Computed values

At the DFT-PBEsol level, a cluster of 6 bismuth atoms on hydroxylated monoclinic HfO₂(1̄11) with terminal and bridging OH densities of 2.3 and 2.3 per nm² (most stable configuration found, no reaction with the surface) (remark: the same calculation in r2SCAN+rVV10 missed its lab check) shows a cluster binding energy per atom vs. separated adatoms on the surface (positive = bound) of 1.76 eV, a detachment energy of one atom to an isolated adatom of 2.22 eV, an E_b/n relative to isolated gas-phase atoms (positive = bound) of 2.48 eV, an energy to split into supported clusters of 4 and 2 atoms of 1.00 eV and an energy to split into supported clusters of 3 and 3 atoms of 2.03 eV. At the rev-vdW-DF2 level, a 2-atom Re cluster on α-cristobalite SiO2(101) with 2.4 OSiMe3 and 2.4 OH per nm² (lowest form found, unreacted with the surface) (remark: the same calculation in r2SCAN+rVV10 missed its lab check; an atom lies within the surface; may include a change of the surface itself; rests on an intact structure that is metastable against reacting with the surface) shows a cluster binding energy per atom vs. separated adatoms on the surface (positive = bound) of 2.35 eV and a detachment energy of one atom to an isolated adatom of 4.69 eV. At the rev-vdW-DF2 level, Nb_2 cluster on 1L-WSe₂ (most stable configuration found, no reaction with the surface) (remark: the same calculation in r2SCAN+rVV10 missed its lab check; the intact adatom is only metastable) shows a cluster binding energy per atom vs. separated adatoms on the surface (positive = bound) of 1.37 eV and a detachment energy of one atom to an isolated adatom of 2.75 eV. At the r2SCAN+rVV10 level, Mn2 cluster adsorbed on Si(111) with 1 ML H (H to top Si atom ratio of 1:1) (most stable structure found, including reactions with the surface) (remark: this method missed its lab check; an atom lies within the surface; includes the cost of raising sunken adatoms to the surface; it reacts with the surface, and a lower structure may well be missing; its magnetic state differs between methods) shows a cluster binding energy per atom vs. separated adatoms on the surface (positive = bound) of 0.07 eV. According to HSE06+D3(BJ)//r2SCAN+rVV10, a 2-atom Ni cluster on β-Si3N4(10-10) with 4.5 NH2 and 4.5 NH per nm² (lowest form found, unreacted with the surface) (remark: the same calculation in r2SCAN+rVV10 missed its lab check; may include a change of the surface itself; an atom lies within the surface; a lower flat form between the capping groups may have been missed; rests on an intact structure that is metastable against reacting with the surface) has a cluster binding energy per atom vs. separated adatoms on the surface (positive = bound) of 0.93 eV and a detachment energy of one atom to an isolated adatom of 1.87 eV. According to DFT-PBEsol, Rh_5 on θ-TaN(0001) terminated by 1 ML NH at the next N sites (most stable configuration found, no reaction with the surface) (remark: the same calculation in r2SCAN+rVV10 missed its lab check; the intact adatom is only metastable; rests on an intact structure that is metastable against reacting with the surface; an idealized termination) has a cluster binding energy per atom vs. separated adatoms on the surface (positive = bound) of 1.36 eV. According to r2SCAN+rVV10, the RuO₂(110)-supported Ta_3 cluster (bare support) (most stable structure found, including reactions with the surface) (remark: this method missed its lab check; an atom lies within the surface; it reacts with the surface, and a lower structure may well be missing; the slab's magnetism may be an artefact) has a cluster binding energy per atom vs. separated adatoms on the surface (positive = bound) of -0.47 eV. At the rev-vdW-DF2 level, Al_2 cluster on 1L-MoTe₂ (most stable configuration found, no reaction with the surface) (remark: the same calculation in r2SCAN+rVV10 missed its lab check) shows a cluster binding energy per atom vs. separated adatoms on the surface (positive = bound) of 0.23 eV, a detachment energy of one atom to an isolated adatom of 0.46 eV, a formation energy per atom relative to the bulk metal of 1.79 eV and an E_b/n relative to isolated gas-phase atoms (positive = bound) of 1.56 eV. According to DFT-PBEsol, a 3-atom Sb cluster on bare MgO(100) (lowest form found, unreacted with the surface) (remark: the same calculation in r2SCAN+rVV10 missed its lab check; the flat form isn't level) has a cluster binding energy per atom vs. separated adatoms on the surface (positive = bound) of 1.60 eV, a detachment energy of one atom to an isolated adatom of 2.29 eV and an E_b/n relative to isolated gas-phase atoms (positive = bound) of 2.36 eV. According to DFT-PBEsol, Zn_4 cluster on 1L-WS₂ (most stable configuration found, no reaction with the surface) (remark: the same calculation in r2SCAN+rVV10 missed its lab check) has a cluster binding energy per atom vs. separated adatoms on the surface (positive = bound) of 0.35 eV, a detachment energy of one atom to an isolated adatom of 0.54 eV, a formation energy per atom relative to the bulk metal of 1.12 eV, an E_b/n relative to isolated gas-phase atoms (positive = bound) of 0.47 eV and an energy to split into supported clusters of 2 and 2 atoms of 0.90 eV. According to rev-vdW-DF2, the Sn_2 cluster on a 1T-PtSe₂ monolayer (most stable configuration found, no reaction with the surface) (remark: the same calculation in r2SCAN+rVV10 missed its lab check) has a cluster binding energy per atom vs. separated adatoms on the surface (positive = bound) of 0.41 eV and a detachment energy of one atom to an isolated adatom of 0.81 eV. At the RPBE level, a 6-atom Fe cluster on Rh(111) (lowest form found, unreacted with the surface) (remark: the same calculation in r2SCAN+rVV10 missed its lab check) shows a cluster binding energy per atom vs. separated adatoms on the surface (positive = bound) of 0.27 eV, a detachment energy of one atom to an isolated adatom of 0.36 eV, a formation energy per atom relative to the bulk metal of 0.43 eV, an E_b/n relative to isolated gas-phase atoms (positive = bound) of 3.83 eV, an energy to split into supported clusters of 4 and 2 atoms of 0.64 eV and an energy to split into supported clusters of 3 and 3 atoms of 0.60 eV. At the r2SCAN+rVV10 level, the GaAs(110)-supported Re_5 cluster (bare support) (most stable configuration found, no reaction with the surface) (remark: this method missed its lab check; rests on an intact structure that is metastable against reacting with the surface) shows a cluster binding energy per atom vs. separated adatoms on the surface (positive = bound) of 1.41 eV, a formation energy per atom relative to the bulk metal of 2.73 eV, an E_b/n relative to isolated gas-phase atoms (positive = bound) of 5.23 eV and an energy to split into supported clusters of 3 and 2 atoms of 1.95 eV. At the r2SCAN+rVV10 level, Zn2/Cu(100) (most stable configuration found, no reaction with the surface) (remark: this method missed its lab check) shows a cluster binding energy per atom vs. separated adatoms on the surface (positive = bound) of 0.08 eV, a detachment energy of one atom to an isolated adatom of 0.17 eV, a formation energy per atom relative to the bulk metal of -0.12 eV and an E_b/n relative to isolated gas-phase atoms (positive = bound) of 1.80 eV. At the DFT-PBEsol level, the In_4 cluster on the clean wurtzite ZnO(101̄0) surface (most stable configuration found, no reaction with the surface) (remark: the same calculation in r2SCAN+rVV10 missed its lab check) shows a cluster binding energy per atom vs. separated adatoms on the surface (positive = bound) of -0.09 eV, an E_b/n relative to isolated gas-phase atoms (positive = bound) of 2.37 eV and an energy to split into supported clusters of 2 and 2 atoms of 0.66 eV. At the HSE06+D3(BJ)//r2SCAN+rVV10 level, Mg_6 cluster on 1L-MoSe₂ (most stable configuration found, no reaction with the surface) (remark: the same calculation in r2SCAN+rVV10 missed its lab check; a larger cell may hold a lower, longer shape; rests on an intact structure that is metastable against reacting with the surface) shows a cluster binding energy per atom vs. separated adatoms on the surface (positive = bound) of 0.48 eV, an E_b/n relative to isolated gas-phase atoms (positive = bound) of 0.98 eV and an energy to split into supported clusters of 4 and 2 atoms of 0.88 eV. At the DFT-PBEsol level, Pt_3 adsorbed on C54-phase TiSi₂(001), clean surface (most stable structure found, including reactions with the surface) (remark: the same calculation in r2SCAN+rVV10 missed its lab check; may include a change of the surface itself; it reacts with the surface, and a lower structure may well be missing; the thin slab distorts; the surface is metastable, as it has a lower form) shows a cluster binding energy per atom vs. separated adatoms on the surface (positive = bound) of 0.31 eV and a formation energy per atom relative to the bulk metal of -0.95 eV. At the r2SCAN+rVV10 level, In2/Pt(111) (most stable configuration found, no reaction with the surface) (remark: this method missed its lab check; the program warned about an electronic state) shows a cluster binding energy per atom vs. separated adatoms on the surface (positive = bound) of -0.05 eV, a detachment energy of one atom to an isolated adatom of -0.10 eV and an E_b/n relative to isolated gas-phase atoms (positive = bound) of 4.12 eV. At the DFT-PBEsol level, Nb_2 on W(110)-(2×1)-O (0.5 ML, threefold hollow sites) (most stable structure found, including reactions with the surface) (remark: the same calculation in r2SCAN+rVV10 missed its lab check; it reacts with the surface, and a lower structure may well be missing) shows a cluster binding energy per atom vs. separated adatoms on the surface (positive = bound) of 0.96 eV and a formation energy per atom relative to the bulk metal of 0.27 eV. At the HSE06+D3(BJ)//r2SCAN+rVV10 level, the InP(110)-supported Ru_2 cluster (bare support) (most stable structure found, including reactions with the surface) (remark: the same calculation in r2SCAN+rVV10 missed its lab check; may include a change of the surface itself; an atom lies within the surface; it reacts with the surface, and a lower structure may well be missing) shows a cluster binding energy per atom vs. separated adatoms on the surface (positive = bound) of 0.20 eV. At the r2SCAN+rVV10 level, the TiN(100)-supported Mg_2 cluster (bare support) (most stable configuration found, no reaction with the surface) (remark: this method missed its lab check) shows a cluster binding energy per atom vs. separated adatoms on the surface (positive = bound) of 0.30 eV, a detachment energy of one atom to an isolated adatom of 0.59 eV, a formation energy per atom relative to the bulk metal of 0.69 eV and an E_b/n relative to isolated gas-phase atoms (positive = bound) of 1.13 eV. According to r2SCAN+rVV10, the Sb_2 cluster on a 1T-SnS₂ monolayer (most stable configuration found, no reaction with the surface) (remark: this method missed its lab check) has a cluster binding energy per atom vs. separated adatoms on the surface (positive = bound) of 0.74 eV, a detachment energy of one atom to an isolated adatom of 1.47 eV and an E_b/n relative to isolated gas-phase atoms (positive = bound) of 1.53 eV. According to RPBE, a 3-atom Fe cluster on bare TiC(100) (lowest form found, unreacted with the surface) (remark: the same calculation in r2SCAN+rVV10 missed its lab check) has a cluster binding energy per atom vs. separated adatoms on the surface (positive = bound) of 0.50 eV, a detachment energy of one atom to an isolated adatom of 0.99 eV, a formation energy per atom relative to the bulk metal of 1.18 eV and an E_b/n relative to isolated gas-phase atoms (positive = bound) of 3.09 eV. At the r2SCAN+rVV10 level, the Fe_2 cluster supported on bare rutile TiO₂(110) (most stable configuration found, no reaction with the surface) (remark: this method missed its lab check; depends on the slab's thickness) shows a cluster binding energy per atom vs. separated adatoms on the surface (positive = bound) of 0.29 eV, a detachment energy of one atom to an isolated adatom of 0.59 eV, a formation energy per atom relative to the bulk metal of 1.76 eV and an E_b/n relative to isolated gas-phase atoms (positive = bound) of 3.12 eV.